Simulation summary

molybdenum ditelluride, two-dimensional (2D) nanosheet by DFT (PBEsol) (remark: without LO-TO splitting) => highest zone-center phonon 294 cm-1